Ca6GeBi2 in P-62m; r2SCAN+rVV10; largest atomic moment 0.14 μB; magnetisation 0.08 T; size of the spin polarisation at Fermi level 100 %; lead of parallel spins over the best other order 47 meV per magnetic atom
Na4NiO4 in P42/nmc, tetragonal; r2SCAN; largest atomic moment 1.17 μB; magnetisation 0.00 T; lead of parallel spins over the best other order -4 meV per magnetic atom
Fe3CrO6 in R-3, rhombohedral; r2SCAN; largest atomic moment 3.77 μB; magnetisation 0.24 T; lead of parallel spins over the best other order -307 meV per magnetic atom
CsCrCl3 in C2/c, monoclinic; PBE; largest atomic moment 3.30 μB; magnetisation 0.00 T; lead of parallel spins over the best other order -57 meV per magnetic atom [expt.: CsCrCl3 (phase not stated): ordered moment 3.2 μB (for Cr, neutron diffraction)]